the gas-phase dissociative ionization e⁻ + Cu(acac)(NCMe) → Cu(acac) + MeCN⁺ + 2 e⁻ (NCMe: acetonitrile, acac: acetylacetonato) was studied in r2SCAN-D4//ωB97X-D3(BJ) (remark: not checked against measurements), where its thermochemical threshold energy at 0 K equals 13.15 eV.
An S atom (bonded to 6 F) of intact adsorbed SF6 on AlN(101̄0) (clean surface) (adsorbed at an areal density of 1.08/nm²) was studied in r2SCAN+rVV10 (remark: at best metastable, as a reacted form is lower), where its shortest bond length S-F equals 1.56 Å, its longest bond length S-F equals 1.65 Å and its height above the adsorbate-free surface's top heavy atom equals 3.2 Å.
Within PBE0-D3(BJ)/SMD//B3LYP-D4, the cleavage of the Ge–Ge bond in the Ge cluster model GeH(GeH₃)₂-GeH₃ by aqueous OH⁻ (direct reaction in 1 M etchant without forming an adduct, 3 extra explicit solvent waters) (remark: this method missed its lab check) is found to have a Gibbs energy of the reactant complex relative to the separated reactants (25 °C) of 29.0 kJ/mol, a Gibbs energy of the intermediate relative to the separated reactants (with the bond broken and a new group on the center, 25 °C) of 93.7 kJ/mol, a Gibbs energy of the second transition state relative to the separated reactants (H transfer, 25 °C) of 113.0 kJ/mol and a Gibbs energy of the product complex relative to the separated reactants (25 °C) of 51.9 kJ/mol.
Within harmonic transition-state theory on rev-vdW-DF2, the splitting of adsorbed HI into hydrogen and iodine adatoms on the aluminum-terminated (110) face of gamma-phase TiAl (remark: this method missed its lab check on barriers; the path may rise further; only an estimate, as no saddle converged) is found to have a log10 of the forward rate constant in s⁻¹ (200 °C) of 12.5, a log10 of the forward rate constant in s⁻¹ (300 °C) of 12.7, a log10 of the forward rate constant in s⁻¹ (400 °C) of 12.8, a log10 of the backward rate constant in s⁻¹ (300 °C, per site at unit coverages) of -1.5 and a log10 of the reaction probability per collision from the gas (300 °C) of -0.1.
Within rev-vdW-DF2, the surface reaction CH₂CH₂CCCHCHC_ads → CHCH₂CCCHCHC_ads + H_ads on single-crystal Ir(211) is found to have a C-H distance in the transition state (breaking bond) of 1.56 Å, a magnitude of the transition state's imaginary frequency (rigid slab) of 813 cm-1, a net Bader charge on the adsorbate in the transition state of -0.80 e and a zero-point correction to the forward barrier of -0.15 eV.
The (Fᵢ–As_Si) defect complex in α-quartz SiO₂ (No. 154) (charge -1, spin 1/2, about C1 symmetry, nucleus: O with 1 Si at 1.59 Å and 1 As at 1.85 Å, 1.85 Å from the atom with the most spin) was studied in DFT-HSE06 (remark: this charge is never the stable one; the sign means little, as η is near 1), where its quadrupole coupling eQVzz/h of ¹⁷O equals -5.49 MHz and its field-gradient asymmetry η equals 0.91.
Within transition-state theory on optB88-vdW//r2SCAN+rVV10, H2 adsorbed on amorphous Si3N4 with 4.3 NH2 and 4.3 NH per nm², carrying the product of Mo(PhEt)2 → Mo(PhEt)* + PhEt (1.16 nm² surface unit cell) (remark: not checked against measurements; one patch of a glass that a learned potential made; the precursor's own reaction is doubtful; the slab has a lower form) is found to have a log10 of the rate constant of molecular desorption in s⁻¹ (150 °C) of 12.6, a log10 of the rate constant of molecular desorption in s⁻¹ (250 °C) of 12.7, a log10 of the rate constant of molecular desorption in s⁻¹ (350 °C) of 12.8 and a log10 of the rate constant of molecular desorption in s⁻¹ (450 °C) of 12.8.
Within B3LYP-D4/C-PCM with no outer waters, [Y(C₃H₂O₄)(H₂O)₅]+ in water (capped trigonal prismatic, singlet, ligand bound by 2 carboxyl O; ligand, in any protonation state: malonate) is found to have a highest harmonic wavenumber of 3836 cm-1.
Within LAK on r2SCAN geometries, a Ga atom (neighbours O at 1.84, 1.86, 1.89, 1.96 and 2.06 Å; nearest metal Ga at 2.84 Å; 2.56 Å from the defect) at an O vacancy (charge +2; the missing O was bonded to 3 Ga; nearest metals Ga at 2.3 Å, Ga at 2.3 Å, Ga at 2.6 Å, Ga at 2.8 Å and Ga at 3.5 Å) in amorphous Ga-Zn oxide (Ga:Zn = 5:1) (remark: such values missed their lab check; a learned potential made the glass) is found to have a quadrupole coupling C_Q of ⁷¹Ga of 21.5 MHz and a field-gradient asymmetry η of 0.81.
the reaction cyclo[BBB]* → BBB* on Ru(0001) was studied in non-spin-polarized r2SCAN+rVV10//rev-vdW-DF2 (remark: the same calculation in rev-vdW-DF2 missed its lab check; these minima needn't be the lowest), where its forward barrier from the local minimum just before the transition state equals 0.134 eV and its reverse barrier from the local minimum just after the transition state equals 0.668 eV.
Within r2SCAN+rVV10, a freestanding (111)-oriented monoclinic HfO₂ (P21/c) thin film with a thickness of 5 cation layers (adsorbate density 3 HCl/49 Å² on each face) (remark: not checked against measurements; sensitive to the arrangement of H) is found to have a spacing between cation layers 1 and 2 (counted from the face with the higher vacuum level) of 2.826 Å, a spacing between cation layers 2 and 3 (counted from the face with the higher vacuum level) of 2.819 Å, a spacing between cation layers 3 and 4 (counted from the face with the higher vacuum level) of 2.809 Å and a spacing between cation layers 4 and 5 (counted from the face with the higher vacuum level) of 2.809 Å.
Within ωB97M-V//ωB97X-D3(BJ), the gas-phase dissociation AlH2(iBu) → AlH(iBu) + H (remark: not checked against measurements) is found to have a bond dissociation energy at 0 K of 3.66 eV.
Within PW6B95-D3(BJ)//ωB97X-D3(BJ), the gas-phase reaction Si(CH3)3(OCH3) + cyclo[CH2SiH2CH2SiH2] → Si(CH3)3(CH2SiH2CH2SiH2OCH3) (second reactant: a molecular model of a carbosilane ring of two Si; surface modeled: a low-k organosilicate) (remark: not checked against measurements) is found to have an activation enthalpy at 298 K (from separated reactants, singlet path) of 153.4 kJ/mol.
one Cu atom on free-standing single-layer h-BN from which one hexagonal ring of six atoms is removed (landing site, 66 atoms in the sheet supercell) was studied in r2SCAN+rVV10, where its highest filled level relative to the vacuum (on the atom's side) equals -4.22 eV and its lowest empty level relative to the vacuum (on the atom's side) equals -3.18 eV.
Within HSE06-D3(BJ)//r2SCAN+rVV10, the reaction SiHCl3(g) → SiHCl2* + Cl* (dissociative adsorption; the two halves go to facing atoms of two dimer rows) at whichever two nearby dimer atoms give the lowest path (bare Si and bare Si) on clean Ge(001)-2×1, with its top layer of Si (2.56 nm² cell) (remark: r2SCAN+rVV10 missed its lab check on barriers; a barrierless path may exist) is found to have an activation barrier (from the adsorbed state) of 0.25 eV, a transition-state energy (relative to the separated reactants) of -0.46 eV, a reverse barrier of 1.49 eV and an overall barrier (largest rise from any state to a later one) of 0.25 eV.
The (V_In–N_O) defect complex in InGaZnO₄ (No. 10) (Ga and Zn ordered in rows, charge 0, spin 1, on the In site with 6 O at a mean 2.19 Å and the O site with 1 Ga and 3 In at a mean 2.15 Å, about C1 symmetry, nucleus: O with 1 Zn at 2.02 Å and 3 In at 2.13 to 2.17 Å, 2.97 Å from the atom with the most spin) was studied in PBEsol on HSE06 geometries, where its isotropic ¹⁷O hyperfine coupling a equals -10.5 MHz, its axial ¹⁷O hyperfine coupling b (A∥ = a + 2b) equals -2.05 MHz, its quadrupole coupling eQVzz/h of ¹⁷O equals 0.69 MHz and its net spin on the atom (in its Voronoi cell) equals 0.041 electrons.
the gas-phase dissociative ionization e⁻ + PO2I → PO2 + I⁺ + 2 e⁻ was studied in ωB97M-V//ωB97X-D3(BJ) (remark: not checked against measurements), where its thermochemical threshold energy at 0 K equals 12.43 eV.
Within DFT-PBEsol, P42/nmc tetragonal HfO₂:N (3.12% of anion sites) with charge-compensating V_O (1.56% of O sites) (coherent with the polar phase's (111) plane at 0% biaxial strain, in its own energetically preferred orientation, Hf₃₂O₆₁N₂ simulation cell) (remark: not checked against measurements; the tetragonal cell is distorted, and is tetragonal only on average) is found to have a mean optical permittivity of 5.24.
Within PBE0-D3(BJ)//ωB97X-D3(BJ), the gas-phase dissociative ionization e⁻ + GeH3(iPr) → GeH2(iPr) + H⁺ + 2 e⁻ (remark: not checked against measurements) is found to have a thermochemical threshold energy at 0 K of 17.09 eV.
Within optB88-vdW//rev-vdW-DF2, the reaction C₂H₄* + O* → CH₂CH* + OH* on the Rh(211) surface (remark: not checked against measurements) is found to have a reaction energy (each species adsorbed separately) of -0.12 eV.
Within ωB97X-D3(BJ), the product complex of the gas-phase ligand exchange IrF6 + AlH3 → IrHF5 + AlH2F (quartet) (remark: a structure keeps a stray imaginary mode) is found to have a Ir-F distance (bond that the reaction breaks) of 4.00 Å, a Ir-F Mayer bond order (bond that the reaction breaks) of 0.00, a Al-H distance (bond that the reaction breaks) of 4.30 Å, a Al-H Mayer bond order (bond that the reaction breaks) of 0.00, a Ir-H distance (bond that the reaction forms) of 1.54 Å and a Ir-H Mayer bond order (bond that the reaction forms) of 0.94.
The point defect Tiᵢ in 2H-WS₂ (No. 194) was studied in r2SCAN+rVV10 with HSE06 band edges (remark: a lower state may be missing; a further charge may be stable), where its highest stable charge equals 2 e and its lowest stable charge equals 0.00 e.
Within ωB97M-V//ωB97X-D3(BJ), the breakup of the free negative ion Rh(NH₂)⁻ into separated Rh and NH₂⁻ fragments (remark: not checked against measurements; spin-contaminated; a ground state's spin is unsure; an atom's spin-orbit lowering may be too small) is found to have a dissociation energy at 0 K of 2.74 eV.
The reaction H* + H* → H2(g) (recombinative desorption) at the two atoms of one dimer (Si-H and Si-H) on strained Si(001)-2x1:H (−1.5% in-plane, negative for compression) (surface cell area 2.29 nm²) was studied in transition-state theory on RPBE//r2SCAN+rVV10 (remark: r2SCAN+rVV10 missed its lab check on barriers), where its log10 of the rate constant of crossing the barrier in s⁻¹ (400 °C) equals -5.1, its log10 of the rate constant of crossing the barrier in s⁻¹ (600 °C) equals -0.8, its log10 of the rate constant of crossing the barrier in s⁻¹ (800 °C) equals 1.8 and its log10 of the rate constant of crossing the barrier in s⁻¹ (1000 °C) equals 3.7.
Within harmonic transition-state theory on optB88-vdW//rev-vdW-DF2, the decomposition of surface-bound MoCl₅ to surface-bound MoCl₄ and Cl on Mo(110) with 14.3 coadsorbed Zn atoms per nm² (1.12 nm² surface supercell) (remark: the same calculation in rev-vdW-DF2 missed its lab check on clean surfaces' barriers; may be too fast, as any rise to the separated fragments isn't counted) is found to have a log10 of the forward rate constant in s⁻¹ (200 °C) of 11.3, a log10 of the forward rate constant in s⁻¹ (300 °C) of 11.5, a log10 of the forward rate constant in s⁻¹ (400 °C) of 11.7 and a log10 of the reaction probability per collision from the gas (300 °C) of 0.0.
Within PBEsol ΔSCF on HSE06 geometries, a Si atom (bonded to 1 O at 1.64 Å, 2 Si at 2.31 to 2.33 Å and 1 Ge at 2.37 Å; 2.4 Å into the Si0.5Ge0.5 from the interface) in a stack of SiO₂/Si₀.₅Ge₀.₅(001) strained to Si (remark: atoms' shifts narrowly missed their lab check; one small model of the interface; the alloy is an ordered stand-in; the frozen core made Si's shifts 12% too large in test molecules) is found to have a core-level Si 2p binding-energy shift (relative to the mean line inside the Si0.5Ge0.5) of 0.42 eV, an initial-state part of the Si 2p shift (relative to the mean line inside the Si0.5Ge0.5) of 0.04 eV and a final-state (screening) part of the Si 2p shift (relative to the mean line inside the Si0.5Ge0.5) of 0.38 eV.
Within PBE0-D3(BJ), the gas-phase reaction B2H6 → 2 BH3 (remark: not checked against measurements) is found to have a dissociation enthalpy at 298 K of 191.4 kJ/mol and a reaction entropy at 298 K and 1 bar of 144 J/(mol K).
Within r2SCAN + T-matrix and Boltzmann transport, V_P in cubic InP (No. 216) (charge +1, defect conc. 1E20 cm-3, w/o free-carrier scattering) (remark: this method missed its lab check on dopants that give free carriers; the defect's scattering is probably a little low; a lower structure may have been missed; this charge state may not be the stable one) is found to have a lattice thermal conductivity at 200 K of 18.2 W/(m K), a lattice thermal conductivity at 400 K of 11.5 W/(m K) and a lattice thermal conductivity at 600 K of 8.58 W/(m K).
the gas-phase dissociative ionization e⁻ + CF3SH → CF3⁺ + SH + 2 e⁻ (parent molecule: trifluoromethanethiol) was studied in r2SCAN-D4//ωB97X-D3(BJ) (remark: not checked against measurements), where its thermochemical threshold energy at 0 K equals 12.21 eV.
Within rev-vdW-DF2, the (110) surface of ZrSi2 (Cmcm) (outer planes as cut: Si/Si/Si/Si at depths of 0.0/0.7/1.1/1.8 Å, axes: 3.7 × 14.8 × 3.7 Å) (remark: not checked against measurements) is found to have a surface energy (at mid-range chemical potentials) of 1.91 J/m2, a surface energy (Si-poor limit) of 1.97 J/m2 and a surface energy (Si-rich limit) of 1.85 J/m2.
the reaction FeOCl₂(g) → FeCl₂(g) + O(g) was studied in CCSD(T)//ωB97X-D3(BJ) (remark: not checked against measurements; some of this molecule's thresholds have a large triples correction), where its bond dissociation energy at 0 K equals 2.42 eV.
gaseous RuBr2(CO) (name: dibromo(carbonyl)ruthenium) was studied in binary-encounter-Bethe (BEB) theory on Hartree-Fock orbitals with an ωB97M-V threshold (remark: not checked against measurements; Hartree-Fock's electronic state may differ from DFT's), where its total electron-impact ionization cross section at 70 eV equals 14.4 Å², its total electron-impact ionization cross section at 100 eV equals 14.0 Å², its total electron-impact ionization cross section at 200 eV equals 11.1 Å², its total electron-impact ionization cross section at 500 eV equals 6.56 Å² and its total electron-impact ionization cross section at 1000 eV equals 3.99 Å².